Computed values

formula & space group & system & functional & Sb isomer shift relative to InSb [mm/s] & e²qQ for Sb [mm/s] & EFG V$_{zz}$ (Sb) [×10²¹ V/m²] & EFG asymmetry parameter η at the Sb site \\
\hline
HfNi$_2$ZnSb$_2$ & I$\bar{4}$2d & 121Sb Mössbauer parameters & r2SCAN & 2.21 & 5.87 & -13.4 & 0.83 \\